## Be₂CaGe₂ [P4/nmm]
r2SCAN results
density: 4.26 g/cm³
energy above competing phases: 28 meV/atom
cohesive energy: 3.80 eV/atom
states at Fermi level: 0.14 per eV per atom
observed: density = 4.21 g/cm³ (Be2CaGe2 type, X-ray diffraction)

## WBeO₄ [F4̄3m], temperature: 300, grain: 20
Boltzmann equation in r²SCAN results
mean width of the phonons, as a share of their frequency, at 300 K by the Boltzmann equation in r2SCAN: 58.11 %

## stannite-type CdCu₂SiTe₄, temperature: 900, bands: hse06, carriers: electrons, doping: 19
phonons at Γ and the response to a field (r²SCAN) results
static permittivity, as AMSET was given it: 12.7
polar phonon's effective energy: 19 meV

## In₂Se₃ [P6₃mc]
r²SCAN+rVV10 results
formation energy: -0.66 eV per atom
observed: In2Se3 (SOL-A): formation enthalpy = -78 kcal/mol (298 K)

## Sc₅Cu₉Se₁₂ [Cm], temperature: 300
Boltzmann equation in r²SCAN+rVV10 results
mean lattice thermal conductivity at 300 K by the Boltzmann equation in r2SCAN: 0.98 W/(m K)
lattice thermal conductivity in its worst direction at 300 K by the Boltzmann equation in r2SCAN: 0.88 W/(m K)
ratio of the best direction's lattice thermal conductivity to the worst's at 300 K by the Boltzmann equation in r2SCAN: 1.19
mean width of the phonons, as a share of their frequency, at 300 K by the Boltzmann equation in r2SCAN: 7.12 %
share of the lattice thermal conductivity that is tunnelling between modes at 300 K by the Boltzmann equation in r2SCAN: 33.17 %

## ReVFeSr₃O₉ [P3m1]
r²SCAN, for the best-conducting or the mean polarisation results
remark: above a zero of ε1 at 0.35 eV that is too damped to count
energy of the lowest plasmon for the best-conducting or the mean polarisation: 1.81 eV

## Pd3Si2 [P21/m]
r2SCAN results
density: 8.58 g/cm³
energy above competing phases: 80 meV/atom
cohesive energy: 4.86 eV/atom
states at Fermi level: 0.33 per eV per atom

## CaTi2NbIn2 [P4/mmm]
PBEsol results
magnetic moment: 0.00 μB per atom

## Be₃BaO₄ [P6̄2c]
HSE06 results
calculated least direct gap: 5.97 eV

## Al₃Ga₂SeI₉ [P1]
r2SCAN results
shear modulus: 2 GPa
Young's modulus: 6 GPa

## 2H-AlP
GW (G0W0 from r²SCAN) results
calculated band gap: 3.04 eV
observed: AlP (F-43m): band gap = 2.43 eV

## W₂NdPrN₆ [Pc]
r²SCANh results
remark: 4f levels left out
calculated band gap: 1.85 eV